First-principles data

[PBEsol] Ba5SrTiO8 (Immm, No. 71): V/N = 19.1 A^3/atom
[HSEsol] IrRhPt4Al8 (P2/m, No. 10): V/N = 14.8 A^3/atom
[PET-OMat-S (machine-learned potential)] Ru2CoCu (P-6m2, No. 187): V/N = 12.7 A^3/atom
[r²SCAN] CoNbGe2 (P4/nmm): V/N = 14.7 A^3/atom